{"formula": "interstitial O at the asymmetric 61.9° grain boundary (1 -5 5)/(-7 -1 1) (Σ17) in fluorite CoSi2", "case": "site ranked 41 of 77 from the most stable by a learned potential, 0.99 solute atoms per nm²", "xc": "DFT (r2SCAN)", "remark": "not checked against measurements; may depend on the cell's size", "E_seg (vs. most stable site in bulk CoSi2, negative = bound) [eV]": 0.19}